Calculated properties

(110)-oriented YSc<sub>4</sub>Ir<sub>5</sub> surface (P4/mmm, tetragonal), 9.1 Å thick film by DFT (r2SCAN) -> surface energy per unit area 2.0 J/m2
NiIn<sub>2</sub> (Fm-3m, cubic) by SevenNet-l3i5 (machine-learned potential) -> average volume per atom 20 Å³ per atom